First-principles data

We ran r²SCAN on Tl_{Ga} in GaRh₂CaSi [P4/nmm] (1 in every 6 substituted) and found that its substitutional energy is 1.5 eV.